[VOF3(OH)(H2O)]- (solvent: water) (distorted octahedral coordination, spin singlet) was studied in ωB97M-V/SMD//B3LYP-D4 with no outer waters, where its min. V-F Wiberg bond order (WBO) equals 0.57, its largest V–F Wiberg bond order equals 0.58, its Wiberg bond order between V and the oxo ligand equals 2.04, its V–OH Wiberg bond index equals 0.89 and its WBI for the V–O_water bond equals 0.09.